Calculated properties

Zr2Ni2GaSb (space group I-42d) / HSE06 + SOC / intrinsic carrier concentration n_i at T = 600 K 2.1e+17 cm^-3 / intrinsic carrier concentration n_i at T = 900 K 4.3e+18 cm^-3
CsS₄Sb₂ (space group P-1, No. 2) / r2SCAN + SOC / intrinsic carrier concentration n_i at T = 900 K 1.8e+16 cm^-3
AuDyPb (space group F-43m, No. 216) / HSE06 / intrinsic carrier concentration n_i at T = 300 K 4.6e+18 cm^-3 / intrinsic carrier concentration n_i at T = 600 K 2.8e+19 cm^-3 / intrinsic carrier concentration n_i at T = 900 K 6.5e+19 cm^-3
AuBiOS (space group C2/m, No. 12) / HSE06 + SOC / intrinsic carrier concentration n_i at T = 300 K 2.4e+18 cm^-3 / intrinsic carrier concentration n_i at T = 600 K 1e+19 cm^-3 / intrinsic carrier concentration n_i at T = 900 K 2.2e+19 cm^-3
cubic ITl / r2SCAN + SOC (remark: The undoped crystal's own electrons and holes change the coefficient by 10 μV/K or more up to 10¹⁸ per cm³ at 900 K, and the second set's often at heavier doping and lower temperature too. Those values hang on the gap, and on giving electrons and holes the same relaxation time. r2SCAN usually makes a gap too narrow. HSE06 gives these bands a gap of 1.26 eV) / intrinsic carrier concentration n_i at T = 600 K 3.1e+15 cm^-3 / intrinsic carrier concentration n_i at T = 900 K 1.8e+17 cm^-3
famatinite-type AsCu₃Se₄ / r2SCAN + SOC (remark: The undoped crystal's own electrons and holes change the coefficient by 10 μV/K or more up to 10²¹ per cm³ at 300 K, up to 10²¹ at 600 K and up to 10²¹ at 900 K, and the second set's often at heavier doping and lower temperature too. Those values hang on the overlap, and on giving electrons and holes the same relaxation time. r2SCAN can close a real gap. HSE06 gives these bands no gap) / intrinsic carrier concentration n_i at T = 300 K 6.8e+20 cm^-3 / intrinsic carrier concentration n_i at T = 600 K 7.7e+20 cm^-3 / intrinsic carrier concentration n_i at T = 900 K 9.2e+20 cm^-3
Cu2HgSiS4 (space group I-42m) / HSE06 + SOC / intrinsic carrier concentration n_i at T = 900 K 4e+15 cm^-3
BiLa₃O₃ (space group C2/m, No. 12) / r2SCAN + SOC (remark: The undoped crystal's own electrons and holes change the coefficient by 10 μV/K or more up to 10¹⁸ per cm³ at 600 K and up to 10¹⁹ at 900 K, and the second set's often at heavier doping and lower temperature too. Those values hang on the gap, and on giving electrons and holes the same relaxation time. r2SCAN usually makes a gap too narrow. HSE06 gives these bands a gap of 0.89 eV) / intrinsic carrier concentration n_i at T = 600 K 2.8e+17 cm^-3 / intrinsic carrier concentration n_i at T = 900 K 5.5e+18 cm^-3
Ag₂AlGaO₄ (space group I-4, No. 82) / r2SCAN + SOC (remark: The undoped crystal's own electrons and holes change the coefficient by 10 μV/K or more up to 10¹⁸ per cm³ at 600 K and up to 10¹⁹ at 900 K, and the second set's often at heavier doping and lower temperature too. Those values, of which some even have their sign reversed, hang on the gap, and on giving electrons and holes the same relaxation time. r2SCAN usually makes a gap too narrow. HSE06 gives these bands a gap of 1.95 eV) / intrinsic carrier concentration n_i at T = 600 K 7.7e+16 cm^-3 / intrinsic carrier concentration n_i at T = 900 K 1.9e+18 cm^-3
Se₂W (space group P6₃mc, No. 186) / r2SCAN + SOC (remark: The undoped crystal's own electrons and holes change the coefficient by 10 μV/K or more up to 10¹⁸ per cm³ at 900 K, and the second set's often at heavier doping and lower temperature too. Those values hang on the gap, and on giving electrons and holes the same relaxation time. r2SCAN usually makes a gap too narrow. HSE06 gives these bands a gap of 1.46 eV) / intrinsic carrier concentration n_i at T = 600 K 2.4e+15 cm^-3 / intrinsic carrier concentration n_i at T = 900 K 1.8e+17 cm^-3
CoIn₃ (space group P4₂/mnm, No. 136) / r2SCAN + SOC (remark: The undoped crystal's own electrons and holes change the coefficient by 10 μV/K or more up to 10²¹ per cm³ at 300 K, up to 10²¹ at 600 K and up to 10²¹ at 900 K, and the second set's often at heavier doping and lower temperature too. Those values, of which some even have their sign reversed, hang on the overlap, and on giving electrons and holes the same relaxation time) / intrinsic carrier concentration n_i at T = 300 K 8e+20 cm^-3 / intrinsic carrier concentration n_i at T = 600 K 9e+20 cm^-3 / intrinsic carrier concentration n_i at T = 900 K 1.1e+21 cm^-3
InSb2Se (space group C2/m) / r2SCAN + SOC (remark: The undoped crystal's own electrons and holes change the coefficient by 10 μV/K or more up to 10¹⁹ per cm³ at 300 K, up to 10²⁰ at 600 K and up to 10²⁰ at 900 K, and the second set's often at heavier doping and lower temperature too. Those values hang on the overlap, and on giving electrons and holes the same relaxation time. r2SCAN can close a real gap. HSE06 gives these bands a gap of 0.17 eV) / intrinsic carrier concentration n_i at T = 300 K 8.7e+18 cm^-3 / intrinsic carrier concentration n_i at T = 600 K 2.8e+19 cm^-3 / intrinsic carrier concentration n_i at T = 900 K 6.5e+19 cm^-3
Cu2O3 (space group Fdd2) / r2SCAN + SOC (remark: The undoped crystal's own electrons and holes change the coefficient by 10 μV/K or more up to 10¹⁸ per cm³ at 300 K, up to 10²⁰ at 600 K and up to 10²¹ at 900 K, and the second set's often at heavier doping and lower temperature too. Those values, of which some even have their sign reversed, hang on the gap, and on giving electrons and holes the same relaxation time. r2SCAN usually makes a gap too narrow. HSE06 gives these bands a gap of 1.52 eV; The holes are so heavy that they may hop rather than move in bands, which the calculation assumes) / intrinsic carrier concentration n_i at T = 300 K 1.9e+17 cm^-3 / intrinsic carrier concentration n_i at T = 600 K 2.8e+19 cm^-3 / intrinsic carrier concentration n_i at T = 900 K 1.8e+20 cm^-3
Hg2CdSeS2 (space group Cmc21) / r2SCAN + SOC (remark: The undoped crystal's own electrons and holes change the coefficient by 10 μV/K or more up to 10¹⁹ per cm³ at 600 K and up to 10²⁰ at 900 K, and the second set's often at heavier doping and lower temperature too. Those values, of which some even have their sign reversed, hang on the gap, and on giving electrons and holes the same relaxation time. r2SCAN usually makes a gap too narrow. HSE06 gives these bands a gap of 0.79 eV) / intrinsic carrier concentration n_i at T = 300 K 1.3e+16 cm^-3 / intrinsic carrier concentration n_i at T = 600 K 6.3e+17 cm^-3 / intrinsic carrier concentration n_i at T = 900 K 3.1e+18 cm^-3
PSiZn (space group C2/m, No. 12) / HSE06 + SOC / intrinsic carrier concentration n_i at T = 300 K 6.6e+15 cm^-3 / intrinsic carrier concentration n_i at T = 600 K 6.3e+17 cm^-3 / intrinsic carrier concentration n_i at T = 900 K 4e+18 cm^-3
Ba₃Ga₂Sb₄ (space group C2/m, No. 12) / HSE06 + SOC / intrinsic carrier concentration n_i at T = 300 K 1.5e+20 cm^-3 / intrinsic carrier concentration n_i at T = 600 K 1.8e+20 cm^-3 / intrinsic carrier concentration n_i at T = 900 K 2.4e+20 cm^-3